First-principles data

crystal & symmetry & system & method & remark & result \\
\hline
In0.25Al0.75As0.375Sb0.625/In0.875Al0.125As on InP(001) & - & - & HSE06 with spin–orbit coupling & - & ΔE$_v$ (In$_{0.25}$Al$_{0.75}$As$_{0.375}$Sb$_{0.625}$ relative to In$_{0.875}$Al$_{0.125}$As) 0.287 eV \\
K$_2$CuVS$_4$ & Fddd, orthorhombic & - & r2SCAN with spin–orbit coupling & The undoped crystal's own electrons and holes change the coefficient by 10 μV/K or more up to 10¹⁸ per cm³ at 900 K, and the second set's often at heavier doping and lower temperature too. Those values hang on the gap, and on giving electrons and holes the same relaxation time. r2SCAN usually makes a gap too narrow. HSE06 gives these bands a gap of 2.29 eV & electrical conductivity per relaxation time σ/τ of the undoped material at 600 K 1.3e-05 ×10¹⁸ per Ω m s \\
Ba$_8$CuAu$_3$ & R$\bar{3}$m, rhombohedral & - & r2SCAN+rVV10 & - & main component V$_{zz}$ of the EFG tensor at Au 2.68 ×10²¹ V/m²; Au-site field-gradient asymmetry parameter 0.05; absolute value of the nuclear quadrupole coupling constant of gold 35.5 MHz; maximum gold nuclear quadrupole resonance (NQR) frequency 17.7 MHz \\
FePd4In & C2/m & - & r2SCAN with spin–orbit coupling & - & MCA constant 0.33 MJ/m³; MAE 0.19 meV per magnetic atom; magnetocrystalline anisotropy field μ₀H_A 1.8 T; κ (magnetic hardness) 1.38; theoretical (BH)_max 43 kJ/m³ \\
strontium tetraphosphate & P$\bar{1}$, triclinic & valence-band holes & HSE06 with spin–orbit coupling & The holes are so heavy that they may hop rather than move in bands, which the calculation assumes & maximum PF/τ at room temperature 6.0 ×10¹⁰ W/(m K² s); maximum PF/τ at 600 K 5.3 ×10¹⁰ W/(m K² s); maximum PF/τ at 900 K 4.8 ×10¹⁰ W/(m K² s) \\
FeIrAl$_2$ & P4/mmm, tetragonal & - & r2SCAN with spin–orbit coupling & - & μ$_{orb}$ of Fe (spins ∥ c) 0.055 Bohr magnetons; orbital contribution to the Fe magnetic moment with spins oriented along the a axis 0.028 Bohr magnetons; orbital contribution to the Ir magnetic moment with spins oriented along the a axis 0.034 Bohr magnetons \\
Tl$_2$Au$_2$PuSe$_4$ & C2/m, monoclinic & - & r2SCAN+rVV10 & - & main component V$_{zz}$ of the EFG tensor at Au 6.65 ×10²¹ V/m²; Au-site field-gradient asymmetry parameter 0.68; absolute value of the nuclear quadrupole coupling constant of gold 88.0 MHz; maximum gold nuclear quadrupole resonance (NQR) frequency 47.3 MHz \\
Ra2DyCu2CoO7 & Pmmm & - & r2SCAN+U shifted to the HSE06 gap & - & refractive index n$_a$ at 589 nm 3.09; b-axis refractive index at 589 nm 3.44; n$_c$(589 nm) 2.50 \\